| formula | system | theory | remark | O K-edge XANES onset energy at σ = 0.25 Mb [eV] | normalized first moment of the O K-edge XAS spectrum over 528–548 eV [eV] | O K-edge NEXAFS peak position (1st of 2) [eV] | O K-edge XAS peak position (peak 2 of 2) [eV] |
|---|---|---|---|---|---|---|---|
| amorphous InGaZnO4 of low density (5.53 g/cm³) | O atom (neighbours Ga at 1.85 Å (which has 4 O), Zn at 1.87 Å (3 O), Ga at 2.13 Å (5 O), In at 2.28 Å (6 O)), defect-free, quenched sample 3, 1 eV broadening, energy scale calibrated to ZnO's measured peak | LAK with a full core hole on r2SCAN geometries | such values missed their lab check; a learned potential made the glass | 532.63 | 538.78 | 534.4 | 538.7 |